Simulation summary

1. MgSn$_2$S$_2$Se (space group Immm, #71), using the MgPb$_2$S$_2$Se cell parameters: DFT (PBEsol) (remark: without LO-TO splitting) maximum zone-center phonon frequency (no LO-TO splitting) 195 cm^-1
2. ScZrSnN (space group P$\bar{3}$m1, #164), using the ScTiSnN cell parameters: HSE06 hybrid DFT calculated band gap 0.00 eV
3. C15 ZrCo2 (space group Fd-3m), -0.8% uniaxial strain along [001]: r2SCAN meta-GGA electron-phonon resistivity at 300 K 45.1 μΩ cm
4. RbNaZnO$_2$ (space group I4mm, #107): BLYP (remark: doubtful) direction-averaged hole mass m$_h$ (harmonic mean) 2.638 m₀
5. Hg3STe2 (space group P3m1): PET-OMat-S (machine-learned potential) polycrystalline shear modulus in the Voigt-Reuss-Hill approximation 13.00 GPa, modulus of elasticity (Hill average) 34.85 GPa, elastic stiffness constant C$_{11}$ 56.69 GPa, elastic stiffness constant C$_{12}$ 26.17 GPa, elastic stiffness constant C$_{13}$ 24.61 GPa, elastic stiffness constant C$_{33}$ 63.35 GPa
6. Ca$_2$CuIn (space group P4/mmm, #123), using the Ca$_2$AgIn cell parameters: HSEsol electronic density of states near the Fermi level (within about 0.2 eV) 0.590 states/eV per atom
7. MoHf$_2$C$_3$ (space group P3m1, #156): HSE06 hybrid DFT electronic density of states near the Fermi level (within about 0.2 eV) 0.472 states/eV per atom, polycrystalline shear modulus in the Voigt-Reuss-Hill approximation 52.35 GPa, modulus of elasticity (Hill average) 143.9 GPa, elastic stiffness constant C$_{11}$ 273.9 GPa, elastic stiffness constant C$_{12}$ 154.8 GPa, elastic stiffness constant C$_{13}$ 136.2 GPa
8. CdSiN$_2$ (space group I$\bar{4}$2d, #122): DFT (PBEsol) E$_{form}$ -0.66 eV/atom